First-principles data

With r2SCAN on HSE06 geometries, we obtain for S on O's site in MgO (space group Fm-3m) (charge +1, spin 1/2, about D2h symmetry, nucleus: Mg with 6 O at 2.07 to 2.18 Å, 4.73 Å from the atom with the most spin, mean of 4 alike) (remark: the isotropic part lacks core polarization) a ²⁵Mg Fermi contact term a_iso of 0.61 MHz and an axial component b of the ²⁵Mg hyperfine tensor (A∥ = A_iso + 2b) of -0.14 MHz.